Computed values

| compound | system | functional | site spin magnetisation (Voronoi-cell integration) [electrons] |
|---|---|---|---|
| diamond cubic Si | nitrogen interstitial, charge 0, spin 1/2, about Cs symmetry, nucleus: Si with 4 Si at 2.37 to 2.46 Å, 3.29 Å from the atom with the most spin | r²SCAN on HSE06 geometries | 0.050 |